Calculated properties

[r2SCAN] KRbGeAs2 [Ima2]: mean electron effective mass = 1.08 electron masses
[MS0] orthorhombic Ag3Cu3Pt2 [Fmmm]: volume = 14 Å³ per atom
[r2SCAN] monoclinic CdHg2In3S3Sb3 [Cm]: lowest optical phonon at the zone centre (negative if imaginary) = 13.36 cm⁻¹
[optB86b-vdW] NbWSe2Te2 [P3m1]: density of states within about 0.2 eV of the Fermi level = 0.558 states/eV per atom
[PBEsol] tetragonal BeCdP4Si2 [I-4]: computed band gap = 1.2 eV
[PBEsol] tetragonal AgCuZr [I4mm]: lowest optical phonon at the zone centre (negative if imaginary) = 147.4 cm⁻¹
[HISS] tetragonal HgLaSiZn2 [I4mm]: density of states within about 0.2 eV of the Fermi level = 0.182 states/eV per atom
[PET-OMat-S (machine-learned potential)] cubic Ba2AlTaO6 (barium aluminum tantalate) [Fm-3m]: mean lattice thermal conductivity at 300 K = 6.692 W/(m K), mean lattice thermal conductivity at 300 K with a single isotope of each element = 6.716 W/(m K)
[rev-vdW-DF2] trigonal Hf3Pt2SSe9 [P3m1], under uniaxial strain of -1% in the [1-100] direction: computed smallest direct gap = 0.941 eV
[r2SCAN] hexagonal Pd2Ge [P-62m], +2% biaxial strain in the (0001) plane: lowest optical phonon at the zone centre (negative if imaginary) = 54.06 cm⁻¹
[PBEsol] tetragonal AgS2Y [P-421m], same cell size and shape as YAgSe2: computed band gap = 1.2 eV
[MS1] cubic ZnSnF6 (zinc hexafluorostannate) [Fm-3m] (remark: doubtful): hole mass (harmonic mean over directions) = 1.213 m_e